Calculated properties

InGaZnO4 in a low-density amorphous state at 5.24 g/cm³, Ga atom (bonded to 4 O; 3.99 Å from the defect) at an O vacancy (charge 0; the missing O was bonded to 1 In, 1 Ga and 1 Zn; nearest metals Ga at 1.5 Å, In at 1.9 Å, Zn at 3.0 Å, Zn at 3.4 Å and Zn at 3.7 Å) by HSE06 on r²SCAN geometries (remark: such values missed their lab check; a learned potential made the glass; the sign means little, as η is near 1) => ⁷¹Ga quadrupole coupling constant (C_Q) -18.6 MHz
amorphous Ga2O3, Ga atom (bonded to 5 O at 1.85 to 2.02 Å), defect-free, quenched sample 1 by r²SCAN with semicore states (remark: such values missed their lab check; a learned potential made the glass) => ⁷¹Ga quadrupole coupling constant (C_Q) -25.7 MHz